Computed values

C5H8ON2F4 (#15), (11-1) slab by r²SCAN+rVV10 → surface formation energy 0.15 J m⁻²
KCaMoReO8 (#13) by an optimally tuned hybrid (PBE-based) → SR exact-exchange weight from optimal tuning 22.2 %, WF spread Ω for the orbital used to tune the hybrid 1.11 Å²